First-principles data

orthorhombic FePd3Cu(100) (Cmcm), 7.8 Å film by DFT (LDA) → maximum local spin moment 3.363 μ_B
NpCl3 (P63/m) by LDA+U → maximum local spin moment 4.025 μ_B
trigonal FePd2O6 (P-31m), ultrathin sheet, 2 layers by LDA+U → maximum local spin moment 1.992 μ_B
La2ZnCrO6 (R-3), (11-20) surface, 8.3 Å film by DFT (r2SCAN) → maximum local spin moment 1.729 μ_B
monoclinic lead cobalt tungstate (C2/m), Ga_Co, 1 in 4 by DFT (r2SCAN) (remark: not the ground state; doubtful: the run may have ended in a false, metastable or unconverged electronic or spin state) → maximum local spin moment 2.541 μ_B
rhombohedral La2FeSnO6 (R-3), neutral Fe_La, 40-atom cell by r²SCAN+rVV10 (remark: not the ground state; doubtful: the run may have ended in a false, metastable or unconverged electronic or spin state) → maximum local spin moment 3.672 μ_B
Sr2CoTcO6 (I4/m) by HISS (remark: not the ground state) → maximum local spin moment 2.707 μ_B
orthorhombic Mg2Cr2Fe4B7C (Fmm2), middle pair by DFT (r2SCAN) → maximum local spin moment 1.694 μ_B
epsilon-indium(II) selenide (P-6m2), B_Se (site 2 of 2), 1 in 16 by r²SCAN+D3(BJ) (remark: doubtful) → maximum local spin moment 0.299 μ_B
monoclinic HfCr3Zn2N2 (Cm) by hybrid DFT (HSE06) → maximum local spin moment 2.832 μ_B
Ag2Co2TeO6 (C2/m) by EV93 → maximum local spin moment 2.611 μ_B, 50th-percentile optical transition energy 5.666 eV
tetragonal Rb2RuCl5Br(100) (I4mm), 3.5 Å film by HSEsol → maximum local spin moment 1.548 μ_B
tetragonal RuIrCo (I4mm), In_Ru, 1 in 9 by hybrid DFT (HSE06) → maximum local spin moment 2.276 μ_B
trigonal Cs2MoF6 (P-3m1) by vdW-DF2 → maximum local spin moment 1.579 μ_B
orthorhombic F2 I1 K1 O2 (Pca21, no. 29), Ir substitutional on I, on 1 of 4 sublattice sites by DFT (r2SCAN) (remark: doubtful) → maximum local spin moment 0.776 μ_B
rhombohedral K4RuN6O12 (R-3), neutral V_K (site 2 of 2), 46-atom cell by HLE17 (remark: doubtful: the run may have ended in a false, metastable or unconverged electronic or spin state) → maximum local spin moment 0.579 μ_B
triclinic AlSeO4F (P-1), neutral V_F, 28-atom cell by DFT (PBEsol) (remark: doubtful: the cell, or its vacuum, may be too small for this result) → maximum local spin moment 0.264 μ_B
monoclinic Mg3CdZn3O7 (Cm), neutral V_Mg (site 1 of 3), 28-atom cell by DFT (PBEsol) → maximum local spin moment 0.412 μ_B
24R-carborundum (R3m), Re_Si (site 6 of 8), 4.17% Re by AM05 → maximum local spin moment 0.593 μ_B
orthorhombic H2MnOCl2 (Pnma) by PBEsol+U → maximum local spin moment 4.675 μ_B
orthorhombic YbNiC2(010) (Amm2), 4.5 Å film by mBEEF (remark: 4f levels left out; 4f moments left out) → maximum local spin moment 0.000 μ_B
orthorhombic Ru2Co3(001) (Immm), 12.6 Å film by hybrid DFT (HSE06) → maximum local spin moment 2.241 μ_B
tetragonal CaMnFeSi2(100) (I-4m2), 3.8 Å film by BLYP → maximum local spin moment 3.392 μ_B
Cr2TeO6 (P42/mnm), (001) surface, 13.7 Å film by hybrid DFT (HSE06) → maximum local spin moment 2.609 μ_B
monoclinic Mn4CuO8(100) (C2/m), 7.6 Å film by DFT (r2SCAN) → maximum local spin moment 4.029 μ_B
rhombohedral MgMn2F6(10-11) (R-3), 9.2 Å film by DFT (r2SCAN) → maximum local spin moment 4.332 μ_B
ScMnO3 (P21/c) by MS-B86bl (remark: not the ground state) → maximum local spin moment 3.692 μ_B; vs observed: ScMnO3 (hexagonal, P63cm): ordered moment 4 μB (for Mn, 4.2 K, approximate)
MgZn3V2O8 (R-3m) by hybrid DFT (HSE06) → maximum local spin moment 1.107 μ_B
VSn2TaTe2Se6 (Pm) by HSE06+D3(BJ) → maximum local spin moment 1.866 μ_B
rhombohedral Cr2CoGaO6 (R3) by DFT (PBEsol) → maximum local spin moment 2.456 μ_B
tetragonal Ca2CuAgCoO2S2 (I-4m2) by DFT (r2SCAN) (remark: doubtful) → maximum local spin moment 2.196 μ_B
cubic Mn3SnN (Pm-3m) by HSE12 → maximum local spin moment 3.166 μ_B; vs observed: Mn3SnN (T1 tetragonal (c/a > 1)): ordered moment 3.5 μB (for Mn, Mn(III) site, approximate, preliminary data, neutron diffraction)